{"compound": "wurtz-stannite copper zinc silicon sulfide", "system": "point defect P_Si, at the defect's most favorable μ limit", "method": "r2SCAN with HSE06 band edges", "formation energy at the VBM for charge state +1 [eV]": 0.08, "formation energy at the VBM for charge state 0 [eV]": 1.57, "formation energy at the VBM for charge state -1 [eV]": 3.27}
{"compound": "SrRuO4", "space_group": "I4_1/a, tetragonal", "system": "(101)-oriented surface, terminated by O over O, Ru and O", "method": "r2SCAN meta-GGA", "surface energy [J/m²]": 0.7}
{"compound": "ZnBe3Se4", "space_group": "P-43m, cubic", "system": "point defect N_Se", "method": "HSE06 hybrid DFT", "(0/−1) thermodynamic transition level above the valence band edge [eV]": 0.19, "(0/−1) thermodynamic transition level below the conduction band edge [eV]": 3.37}
{"compound": "calcium magnesium metasilicate (CaMgSi2O6)", "space_group": "C2/c, monoclinic", "system": "point defect P_Si, at the defect's most favorable μ limit", "method": "r2SCAN with HSE06 band edges", "formation energy at the VBM for charge state +1 [eV]": -2.97, "formation energy at the VBM for charge state 0 [eV]": 2.25, "formation energy at the VBM for charge state -1 [eV]": 5.71}
{"compound": "calcium pyroborate (Ca2B2O5)", "space_group": "P2_1/c, monoclinic", "system": "(001)-oriented surface, terminated by O over Ca, from the bulk band edges", "method": "HSE06 hybrid DFT", "ionisation energy [eV]": 7.1}
{"compound": "NaMn(CN)3", "space_group": "R-3, rhombohedral", "system": "(11-20)-oriented surface, terminated by N (out of CN2) over C, N, CN (out of CN2), C, Na2Mn2, C and CN2, from the bulk band edges", "method": "r2SCAN meta-GGA", "ionisation energy [eV]": 5.8}
{"compound": "Y3Ag3Ga8", "space_group": "Immm, orthorhombic", "system": "(011)-oriented surface, terminated by a half-occupied layer of Ga over Ga and YAg", "method": "r2SCAN meta-GGA", "work function [eV]": 4.1}
{"compound": "olivine-type Mg2SiS4", "system": "point defect P_Si, at the defect's most favorable μ limit", "method": "r2SCAN with HSE06 band edges", "defect formation energy with EF halfway between the VBM and CBM [eV]": 0.78}
{"compound": "monoclinic hafnium molybdate", "space_group": "C2/c, monoclinic", "system": "point defect V_O, at (0.13, 0.46, 0.66), Wyckoff 8f, defect E_form minimized over allowed chemical potentials", "method": "r2SCAN with HSE06 band edges", "remark": "further charges may be stable", "defect formation energy with EF halfway between the VBM and CBM [eV]": 0.15}
{"compound": "cuprous iodide (CuI)", "space_group": "P-3m1, trigonal", "system": "(01-11)-oriented surface, terminated by Cu over I, from the bulk band edges", "method": "HSE06 hybrid DFT", "ionisation energy [eV]": 5.8, "observed": "CuI (F-43m): ionisation energy = 6 eV (photoemission threshold)"}
{"compound": "zincblende gallium(III) phosphide", "system": "migration of the bromine interstitial, singly negative", "method": "r2SCAN meta-GGA", "remark": "The lowest form's or the saddle's largest moves, in the smaller cell and then in HSE06, add up to over 0.8 Å, so HSE06's value is less sure", "migration barrier in all three dimensions [eV]": 1.14}
{"compound": "monoclinic HfO2", "space_group": "P21/c", "system": "N on O's site next to Ti on Hf's site", "method": "r2SCAN meta-GGA", "(+3/+2) thermodynamic transition level above the valence band edge [eV]": 0.75, "(+2/−1) thermodynamic transition level above the valence band edge [eV]": 1.11, "(−1/−2) thermodynamic transition level above the valence band edge [eV]": 3.82, "(−2/−3) thermodynamic transition level above the valence band edge [eV]": 4.71}